Q: What does r2SCAN+U give for CsTi2F7 (P4/mmm)?
A: The maximum local magnetic moment is 0.69 μB, the J_s is 0.00 T and the FM stabilisation energy against the most favourable competing order is -23 meV per magnetic atom.

Q: What does r2SCAN+U give for SrV2(P2O7)2 (P-1) (remark: the magnetic order is undecided)?
A: The maximum local magnetic moment is 1.55 μB, the J_s is 0.18 T and the FM stabilisation energy against the most favourable competing order is 0.0 meV per magnetic atom.